Computed values

- gas-phase ligand exchange Co(tmeda)Cl2 + Al(C2H5)3 → Co(tmeda)(C2H5)Cl + Al(C2H5)2Cl, tmeda: tetramethylethylenediamine: ωB97X-D3(BJ) Co-C bond length in the first product (bond formed by the reaction) 2.00 Å, Mayer bond index for the Co-C bond formed in the first product 0.94, Hirshfeld charge of Co in the first product 0.23 e, new Al–Cl bond length in the second product 2.11 Å, Mayer's bond order for the new aluminum-chlorine bond in the second-listed product 1.14, Hirshfeld atomic charge of Al in the second reaction product 0.56 e